Simulation summary

α-cristobalite SiO2(101) with 4.9 single silanols per nm², band of the Si-O stretch of OH bonded to Hf and Si (mixed with the motion of the slab's own bonds; one mode per cell) at the reacting site before the step O-HfCl3* + H2O → O-HfCl2(OH)* + HCl (earlier: HfCl4 binds at O-H and loses Cl as HCl), 1.6 nm² cell
functional: rev-vdW-DF2
⟨d⟩ of the stretching bonds: 1.688 Å

clean Si(001)-2×1, band of the symmetric B-H stretch of BH2 bonded to Si (one mode per cell) at the reacting site after the step BH3(g) → BH2* + H* (at the two atoms of one dimer (bare Si and bare Si)), 2.4 nm² cell
functional: rev-vdW-DF2
remark: the product may have lower forms
⟨d⟩ of the stretching bonds: 1.201 Å